Calculated properties

clean InP(110) surface, reaction H2S(g) → SH* + H* (dissociative adsorption; SH goes to the In atom and H to the P atom) at two top atoms that face each other across a trough (bare In and bare P), periodic cell with a 1.47 nm² cross section by r2SCAN+rVV10 → outward dipole moment of the cell at the transition state relative to the unreacted surface -0.05 e Å, Δμ⊥ of the cell (outward), products adsorbed relative to the surface before the step -0.23 e Å
adsorbed CHCNH2 → adsorbed CHCNH + adsorbed H on η2-CuAl(001) with Al/Cu termination, lattice axes labelled so that b < c < a by optB88-vdW//rev-vdW-DF2 (remark: not checked against measurements) → reaction energy at infinite separation of the adsorbed species 0.03 eV
hexagonal La2O3 [P-3m1], aluminum substituting for lanthanum paired with nitrogen substituting for oxygen, q = +2, S = 1/2, 4-fold coordinated O site with a mean La–O distance of 2.39 Å, approximate C1 symmetry by HSE06 → spin population summed over all Al atoms 0.01 electrons, spin population summed over all La atoms 0.01 electrons, spin population summed over all N atoms 0.68 electrons, spin population summed over all O atoms 0.30 electrons
gaseous BEtCl2, name: dichloro(ethyl)borane by binary-encounter-Bethe (BEB) theory on Hartree-Fock orbitals with an ωB97M-V threshold (remark: this method missed its lab check) → maximum of the total ionization cross section σ_ion(E) for electron collisions 13.2 Å²
bixbyite In2O3 [Ia-3], molybdenum substituting for indium paired with nitrogen substituting for oxygen, charge state +2, at the In site coordinated by 6 O at 2.13–2.23 Å by r2SCAN → QTAIM charge of a single In atom 4.3 Å away from the defect centre 1.93 e
amorphous quaternary In-Mg-Zn-O oxide, In:Mg:Zn = 3:1:2 by atom count by r2SCAN (remark: a learned potential made the glass; not checked against measurements) → fraction of In atoms with coordination number 4 5 %, fraction of In atoms with coordination number 5 53 %, fraction of In atoms with coordination number 6 41 %, fraction of In atoms with coordination number 7 1 %
theta-Al2O3 [C2/m], F on O's site next to a vacancy of O, charge 0, spin 1/2, on the O site with 3 Al at a mean 1.83 Å and the O site with 3 Al at a mean 1.79 Å, about C1 symmetry, nucleus: O with 3 Al at 1.75 to 1.89 Å, 3.09 Å from the atom with the most spin by HSE06 → ¹⁷O HFC principal value Aii (lowest in magnitude) -32.8 MHz, ¹⁷O principal hyperfine coupling constant (middle by magnitude) -32.8 MHz, oxygen-17 hyperfine interaction tensor eigenvalue farthest from zero -47.0 MHz, core spin-polarisation contribution to A_iso(¹⁷O) 3.15 MHz
intermediate of the gas-phase ligand exchange Ru(C2H5)Cp(CO)2 + Al(CH3)3 → Ru(C2H5)(CH3)(CO)2 + Al(CH3)2Cp, 2S+1 = 1, both reactant-side and product-side bonds present by r2SCAN-D4//ωB97X-D3(BJ) (remark: not checked against measurements) → H_rel (298 K, separated reactants as zero) 39.7 kJ/mol
shorted capacitor of wurtzite Al0.67Sc0.33N (0001) on Al(111) and under Ru(0001), 8 cation planes thick, ordered alloy with zigzag chains of the rarer cation, fcc Al and hcp Ru strained to fit the film, abrupt single-domain model by PBEsol on r2SCAN+rVV10 geometries (remark: not checked against measurements; an electrode reconstructed) → shift in the average of the top and bottom electron barriers on switching the polarization from down to up 0.30 eV, energy difference between the two polarisation directions (upward minus downward) -0.77 J m-2
alpha-quartz SiO2 [P3221], Ga on Si's site next to Mg on Si's site, charge 0, spin 1/2, about C1 symmetry, nucleus: O with 1 O at 1.33 Å and 1 Si at 1.72 Å, 1.33 Å from the atom with the most spin by DD-PBE0 on HSE06 geometries → ¹⁷O isotropic hyperfine coupling constant -41.3 MHz, electron–nuclear dipolar coupling constant T for ¹⁷O (A∥ = A_iso + 2T) -56.5 MHz, e²qQ/h for ¹⁷O -14.4 MHz, net unpaired spin inside the atomic Voronoi polyhedron 0.288 electrons
formation of acac* and O* from CH3C(O)2CHC(CH3)O* on the (100) surface of Ir, acac: acetylacetonate by RPBE//rev-vdW-DF2 → forward barrier Ea,fwd, referenced to the adsorbed reactant 0.10 eV
surface obtained by adding 10.2 Cl atoms per nm² to pristine Si(100) with tilted dimers in p(2×2) order, one impact of a neutral 25 eV Xe atom, incident at 0° to the surface normal, trajectory 1.55 Å and 1.81 Å from two Cl atoms at 0.7 Å and 1.9 Å below the top respectively, 0 K slab, depth zero at the host's highest atom and increasing inward by r2SCAN molecular dynamics (remark: one trajectory, not a mean) → kinetic energy (KE) of the substrate atoms at a simulation time of 74.1 fs 6.88 eV, kinetic energy (KE) of the substrate atoms at a simulation time of 159.6 fs 6.39 eV, kinetic energy (KE) of the substrate atoms at a simulation time of 321.6 fs 6.94 eV, kinetic energy (KE) of the substrate atoms at a simulation time of 474.6 fs 6.51 eV, kinetic energy (KE) of the substrate atoms at a simulation time of 582.6 fs 5.17 eV, kinetic energy (KE) of the substrate atoms at a simulation time of 624.6 fs 4.95 eV
Ge substituting for Mo in amorphous Mo2C, averaged over sites by r2SCAN (remark: not checked against measurements; a learned potential made the glass) → substitution energy with bulk Ge and bulk Mo as reference states 0.50 eV
the aqueous equilibrium [Pt(C2H3N3)(H2O)3]²⁺ ⇌ [Pt(C2H3N3)(OH)(H2O)2]⁺ + H⁺, ligand, in any protonation state: 1,2,4-triazole by PBE0-D3(BJ)/SMD//B3LYP-D4 with 12 explicit outer waters (remark: the same calculation in ωB97M-V/SMD missed its lab check; the method's mean absolute error on like measurements is 2.2 log units) → acid dissociation constant (pKa) at 25 °C 1.6
tungsten carbide (W2C) [P-31m], osmium substituting for tungsten, chemical potentials bounded by the elemental phases or spontaneous vacancy formation, competing compounds not considered by RPBE on r2SCAN geometries (remark: not checked against measurements) → defect formation energy of dissolved Os, W-rich chemical potentials, bulk Os reference 1.07 eV, defect formation energy of dissolved Os, C-rich chemical potentials, bulk Os reference 1.02 eV
fluorinated monoclinic HfO2(-111), with 18.3 F per nm², surface F atom (bonded to 2 Hf, and to Zr of the adsorbate; 0.4 Å below the adsorbate-free surface's top heavy atom; F-Hf 2.05 to 2.57 Å, F-adsorbate Zr 2.50 Å) beside intact adsorbed Zr(NMe2)4, coverage 0.76 per nm² by r2SCAN on r2SCAN+rVV10 geometries (remark: the surface is metastable, as it has a lower form; a bond of the surface opens) → Bader charge on F in the ground state -0.76 e, F Bader charge (core-hole state, incl. hole charge) -0.04 e
zinc-blende CdTe [F-43m], I on Te's site next to a vacancy of Cd, charge -1 by r2SCAN → average partial charge from Bader analysis of 3 tellurium atoms 3.3 Å away from the defect center -0.52 e, average partial charge from Bader analysis of 3 cadmium atoms 3.7 Å away from the defect center 0.63 e, average partial charge from Bader analysis of 6 cadmium atoms 4.8 Å away from the defect center 0.58 e, average partial charge from Bader analysis of 3 cadmium atoms 5.7 Å away from the defect center 0.58 e
gas-phase oxygen transfer Ir(hfac)(CO)2 + N2O → IrO(hfac)(CO)2 + N2, hfac: hexafluoroacetylacetonate by r2SCAN-D4//ωB97X-D3(BJ) (remark: the same calculation in ωB97M-V missed its lab check on activation energies; a far lower saddle may exist) → enthalpy of the singlet transition state for step 1 of 2 relative to the separated reactants at 298 K 165.2 kJ/mol
a regular Si-Si bond with added 2 H near the interface of SiO2 on Si0.5Ge0.5(001) strained to Si, 1.6 Å into the Si0.5Ge0.5 from interface 1 by HISS (remark: one site in one model; includes a wider rearrangement of the stack; its depth differs with its charge; not checked against measurements) → total detachment energy of 2 H to free atoms at unchanged charge state 0 4.51 eV, dissociation energy into 2 free H atoms, Fermi level at the VBM of Si0.5Ge0.5 4.51 eV, Eb relative to 2 isolated H atoms (Eb > 0 if bound), EF at midgap of Si0.5Ge0.5 4.51 eV, binding energy w.r.t. 2 gas-phase H atoms (positive when bound), Fermi level at the conduction band edge of Si0.5Ge0.5 4.51 eV
magnesium oxide (MgO), boron substituting for magnesium paired with scandium substituting for magnesium, charge -1, Cs symmetry, local vibrational mode: the only one, mainly a stretch of O-B by r2SCAN (remark: its lab check passed, but had no case like this) → change in harmonic wavenumber when the defect's boron-11 atom is replaced by boron-10 28.6 cm-1, harmonic wavenumber shift Δν for ¹⁸O-for-¹⁶O substitution at one oxygen atom 1.38 Å from the defect's boron -27.3 cm-1
homogeneous gas-phase protolytic reaction between Pt(CH3)2(CO)2 and N2H4 producing Pt(NH2NH)(CH3)(CO)2 and CH4 by PBE0-D3(BJ)//ωB97X-D3(BJ) (remark: the same calculation in ωB97M-V missed its lab check on activation energies) → enthalpy of activation at 298 K (singlet pathway, from separated reactants) 161.4 kJ/mol
WC [P-6m2], Pd migration by the vacancy mechanism, on W's site, paired with a vacancy of W by optB86b-vdW on r2SCAN geometries (remark: the same calculation in r2SCAN missed its lab check) → extrinsic diffusion activation energy (fixed vacancy concentration) 3.04 eV
gas-phase dissociative ionization e⁻ + Y(vinyl)3 → Y(vinyl)2⁺ + C2H3 + 2 e⁻ by r2SCAN-D4//ωB97X-D3(BJ) (remark: not checked against measurements) → thermochemical onset at 0 K 8.56 eV
antipolar Pbca phase of HfO2 with Ca substituted on 6.25% of the cation sites and 3.12% of the O sites vacant for charge compensation, on a (111) polar-phase template at -2% epitaxial strain, in its own energetically favored orientation, one Hf30Ca2O62 quasirandom configuration by r2SCAN+rVV10 → Ca effective coordination number 6.1, average bond distance of Ca to its bonded neighbors 2.316 Å, Hf effective coordination number 6.6, average bond distance of Hf to its bonded neighbors 2.113 Å, O effective coordination number 3.4, average bond distance of O to its bonded neighbors 2.117 Å